Calculated properties

We ran SevenNet-0 (machine-learned potential) on Al_Ge (site 2 of 3) in TiGe₃O₈ (space group Pmmm, #47) (1 out of 9) and found that its substitution energy is -2.30 eV.